DFT results

We ran DFT-LDA on a freestanding sheet of MoO3 (biaxially strained in plane by +0.75%) and found that its ionization potential is 8.80 eV.